compound & system & method & remark & result \\
\hline
gaseous Sb(CF3)2 & name: bis(trifluoromethyl)antimony & binary-encounter-Bethe (BEB) theory on G0W0 levels//ωB97X-D3(BJ) & this method missed its lab check & maximum total electron ionization cross section σ_max 13.8 Å² \\
gaseous TiF3Cl & name: chlorotrifluorotitanium & binary-encounter-Bethe (BEB) theory on G0W0 levels//ωB97X-D3(BJ) & not checked against measurements & maximum total electron ionization cross section σ_max 9.59 Å²; E(σ_max) for electron-impact ionization 98 eV \\